Computed values

crystal, space group, case, functional, distance from B to O (the 3 nearest O among the neighbors of B and of its starting site) [Å], stretching force constant between B and O (the 3 nearest O among the neighbors of B and of its starting site) [eV/Å²], distance from B to Mg (the 3 nearest Mg among the neighbors of B and of its starting site) [Å], stretching force constant between B and Mg (the 3 nearest Mg among the neighbors of B and of its starting site) [eV/Å²], distance from B to Mg (the 4th nearest Mg among the neighbors of B and of its starting site) [Å], stretching force constant between B and Mg (the 4th nearest Mg among the neighbors of B and of its starting site) [eV/Å²]
magnesium oxide (MgO), Fm3̄m, "B-for-O substitution, net charge +3, off-centre B in the optimised geometry, akin to an interstitial with an adjacent vacancy", HSE, 1.51, 9.4, 2.13, 8.7, 2.15, 8.5